2×1-reconstructed Si0.5Ge0.5(100) with one H on each dimer atom, modified by H-to-F replacement at 4.9 per nm², recoil ejection of Ge from the surface, kick along the outward normal to the Ge atom, which has 2 Ge-Si and 1 Ge-Ge bonds to the surface and lies 2.62 Å below the highest atom, 1.22 nm² cell at 0 K, one trajectory after a recoil of 7.486 eV by r²SCAN molecular dynamics → gain in potential energy (at 136.3 fs) 5.68 eV, gain in potential energy (at 173.8 fs) 5.91 eV, gain in potential energy (at 217.3 fs) 6.34 eV
(-111) surface of monoclinic HfO2, hydroxylated with 2.3 terminal and 2.3 bridging OH groups per nm², after exchange of OH for Br at 0.8 per nm², recoil ejection of Hf from the surface, kick along the outward normal to the Hf atom, which has 6 Hf-O and 1 Hf-Br bonds to the surface and lies 2.12 Å below the highest atom, 1.31 nm² cell at 0 K, one trajectory after a recoil of 22.12 eV by r²SCAN molecular dynamics → gain in potential energy (at 11.8 fs) 2.02 eV, gain in potential energy (at 22.3 fs) 4.48 eV, gain in potential energy (at 34.3 fs) 7.00 eV, gain in potential energy (at 49.3 fs) 10.09 eV, gain in potential energy (at 67.3 fs) 12.86 eV, gain in potential energy (at 94.3 fs) 14.07 eV
H-terminated Si(100)-(2×1) with 6.8 H per nm² replaced by Cl, one impact of a neutral 25 eV Ar atom, incident along the normal, on a line that passes 1.95 Å from Cl 1.9 Å above the top and 1.23 Å from Si 2.5 Å below the top, slab at 0 K, depths below the host's highest atom, negative above it by r²SCAN molecular dynamics (remark: one trajectory, not a mean) → gain in potential energy (at 670.3 fs) 8.03 eV
β-Si3N4(0001) with 6.0 Cl per nm² alongside 6.0 NH per nm², recoil ejection of SiCl from the surface, kick along the outward normal to the group SiCl as a whole, which has 3 Si-N bonds to the surface and whose Si lies 1.80 Å below the highest atom, 1.50 nm² cell at 0 K, one trajectory after a recoil of 33.22 eV by r²SCAN molecular dynamics → gain in potential energy (at 43.42 fs) 15.00 eV, gain in potential energy (at 50.99 fs) 16.43 eV, gain in potential energy (at 58.83 fs) 17.49 eV, gain in potential energy (at 101.38 fs) 17.84 eV, gain in potential energy (at 119.38 fs) 17.89 eV